Computed values

Si(001)-(2×1):H surface with SB steps of the rebonded type, bare only at the reaction site, reaction SiHCl3(g) → SiCl3* + H* (dissociative adsorption) at the two atoms of the upper terrace's last dimer (bare Si and bare Si), 4.73 nm² cell by transition-state theory on RPBE//r²SCAN+rVV10 (remark: r2SCAN+rVV10 missed its lab check on barriers) → log10 of the gas-surface reaction rate in s⁻¹ per free site at a reactant gas pressure of 1 Torr and 400 °C -3.4, log10 of the gas-surface reaction rate in s⁻¹ per free site at a reactant gas pressure of 1 Torr and 600 °C -2.3, log10 of the gas-surface reaction rate in s⁻¹ per free site at a reactant gas pressure of 1 Torr and 800 °C -1.6, log10 of the gas-surface reaction rate in s⁻¹ per free site at a reactant gas pressure of 1 Torr and 1000 °C -1.0
α-cristobalite SiO₂(101) with 4.9 single Si-OH groups per nm², etch step (*O)2ZrF2 + HF(g) → (*O)ZrF3···*OH (HF adding across the Zr-O back bond; once the site has reacted with 1 HF; Zr in place of the reacting Si atom; the site also has a dative bond to *OH), 1.63 nm² cell by transition-state theory on rev-vdW-DF2//r²SCAN+rVV10 (remark: r2SCAN+rVV10 missed its lab check on barriers) → log10 of the rate of passing over the activation barrier in s⁻¹ per available site, gas reactant at 1 Torr, 600 °C 4.8, log10 of the unimolecular rate constant in s⁻¹ at 25 °C, adsorbed state to transition state 10.5, log10 of the unimolecular rate constant in s⁻¹ at 250 °C, adsorbed state to transition state 11.7, log10 of the unimolecular rate constant in s⁻¹ at 600 °C, adsorbed state to transition state 12.3